Computed values

Crystal	Symmetry	Case	Functional	Remark	Isotropic ⁷³Ge hyperfine constant [MHz]	⁷³Ge anisotropic hf coupling A_aniso (A∥ = A_iso + 2A_aniso) [MHz]
diamond-cubic Ge	No. 227	H interstitial (Hᵢ), at the measured lattice, charge 0, spin 1/2, about D3d symmetry, nucleus: Ge with 4 Ge at 2.43 to 2.45 Å, 5.92 Å from the atom with the most spin, mean of 6 alike	DD-PBE0 on HSE06 geometries	this charge is never the stable one; probably depends on the cell's size; the isotropic part lacks core polarization	-15.2	-0.18